First-principles data

1. amorphous HfO2 with 6.7 F per nm², surface Hf atom (bonded to 3 F and 3 O, and to Cl of the adsorbate; 2.6 Å below the adsorbate-free surface's top heavy atom) beside intact adsorbed TiCl4, coverage 0.84 per nm²: PBEsol ΔSCF on r2SCAN+rVV10 geometries (remark: its lab check passed, but had no case like this; one small patch, and a learned potential made the glass; the surface is metastable, as it has a lower form; its calibration, in a metal, may not carry over; a bond of the surface opens; less sure for a transition metal in a compound) Hf 4f7/2 core ionization energy (relative to the vacuum level of the surface with no adsorbate, calibrated using one experimental peak) 21.87 eV